Simulation summary

monoclinic TiNbMo2N4 [Cm] / MACE-MPA-0 (machine-learned potential) / min. optical phonon freq. at Γ (imag. as negative) 100.7 cm^-1
AgCu3Au2Sn2 [Amm2] / MACE-MPA-0 (machine-learned potential) / min. optical phonon freq. at Γ (imag. as negative) 33.28 cm^-1
tetragonal PbAlAsSe [P4/mmm] / PET-OMat-S (machine-learned potential) / min. optical phonon freq. at Γ (imag. as negative) -112.2 cm^-1
WTe2, sheet, under an in-plane biaxial strain of +3% / Stillinger-Weber (force field) / min. optical phonon freq. at Γ (imag. as negative) 111.5 cm^-1
rutile TiO2 [P42/mnm], +4.5% uniaxial strain along [110] / DFT-PBEsol / min. optical phonon freq. at Γ (imag. as negative) -213.0 cm^-1 / average ε∞ 7.827 / directionally averaged long-wavelength refractive index 2.798 [measured: unstrained TiO2 (rutile, P42/mnm): electronic permittivity = 7.37 (weighted mean over directions), refractive index = 2.616 (at 589 nm, lower of two principal indices)]
tetragonal Ag2AlGaSe4 [I-4] / PBEsol+D3(BJ) / min. optical phonon freq. at Γ (imag. as negative) 13.44 cm^-1
hexagonal BaTiO3, +2% uniaxial strain parallel to [1-100] / rigid-ion Morse (force field) / min. optical phonon freq. at Γ (imag. as negative) 65.89 cm^-1
trigonal Tl2Ga2Se3Te [P3m1] / PET-OMAD-S+D3(BJ) (machine-learned potential) / min. optical phonon freq. at Γ (imag. as negative) 20.20 cm^-1
tetragonal Pb2TiNbO6 [P4/mmm] / SevenNet-l3i5 (machine-learned potential) / min. optical phonon freq. at Γ (imag. as negative) -39.21 cm^-1
hexagonal Ti4MoN3 [P63/mmc] / GFN1-xTB (tight binding) / min. optical phonon freq. at Γ (imag. as negative) 40.49 cm^-1
rhombohedral ScAlN2 [R-3m] / DFT (LDA) / min. optical phonon freq. at Γ (imag. as negative) 223.9 cm^-1 / average ε∞ 8.110
Cr3Si-type Mo3Al / DFT-PBE / min. optical phonon freq. at Γ (imag. as negative) 156.9 cm^-1
wurtzite HgS [P63mc], -2.4% uniaxial strain along [11-20] / Stillinger-Weber (force field) / min. optical phonon freq. at Γ (imag. as negative) 54.13 cm^-1
HgZnS2 [P3m1], -3% uniaxial strain along [11-20] / Stillinger-Weber (force field) / min. optical phonon freq. at Γ (imag. as negative) 72.20 cm^-1
monoclinic Sn2GeSi [P21/m] / MACE-MPA-0 (machine-learned potential) / min. optical phonon freq. at Γ (imag. as negative) 38.97 cm^-1
HfPtS2Se2 [P2/m] / PBE+D3(BJ) / min. optical phonon freq. at Γ (imag. as negative) -90.30 cm^-1